## rutile SnO2, interstitial Cu diffusion, path: the lowest for long-range travel along one line, charge +2
r2SCAN meta-GGA results
remark: the supercell may bias an open shell's anisotropy; not checked against measurements
lowest eigenvalue of the saddle-point elastic dipole tensor relative to the orientation-averaged ground state (positive for lattice expansion): 0.4 eV
middle eigenvalue of ΔP = P_saddle − ⟨P_ground state⟩, with ⟨ ⟩ the average over orientations (positive for lattice expansion): 1.1 eV
largest principal value of the saddle-point elastic dipole tensor relative to the orientationally averaged ground-state dipole tensor (positive for lattice expansion): 1.1 eV